{"compound": "CaNi2P4", "space_group": "Fddd", "method": "optPBE-vdW", "mean density of states in a window of roughly ±0.4 eV centred on EF [states/eV per atom]": 0.391}
{"compound": "Ga₆RhY₂", "space_group": "P3̄, trigonal", "system": "neutral Rh on the Y site (Rh_{Y}), 27-atom host supercell", "method": "r²SCAN", "mean density of states in a window of roughly ±0.4 eV centred on EF [states/eV per atom]": 0.437}
{"compound": "MoPt3Cu2", "space_group": "P4/mmm", "system": "(110) surface, 11.7 Å film", "method": "r²SCAN", "electron work function [eV]": 5.0}
{"compound": "Cu3Au-type SnPt₃(311)", "system": "6.0 Å thick film", "method": "LDA", "remark": "doubtful: it includes the strain energy of another functional's geometry", "E_surf [J m⁻²]": 2.1}
{"compound": "TaMoC2", "space_group": "P-6", "method": "HSE06", "mean density of states in a window of roughly ±0.4 eV centred on EF [states/eV per atom]": 0.230}
{"compound": "Mn₂WSi", "space_group": "P4/mmm, tetragonal", "system": "neutral W monovacancy (V_{W}), 32-atom cell, μi = μi(pure element)", "method": "r2SCAN+rVV10", "formation enthalpy [eV]": 2.5}
{"compound": "Al₃NiRhIr", "space_group": "P3m1, trigonal", "system": "neutral Rh monovacancy (V_{Rh}), 36-atom cell, μi = μi(pure element)", "method": "r²SCAN", "formation enthalpy [eV]": 1.5}
{"compound": "Al₃Cu₂NiZr₃", "space_group": "P31m, trigonal", "system": "Ag replacing Cu (Ag_{Cu}), sublattice concentration 1/6", "method": "r2SCAN+rVV10", "substitutional energy [eV]": 0.7}